* Al2ScRhS6 [R-3]: vdW-DF2 mean electron effective mass 1.27 electron masses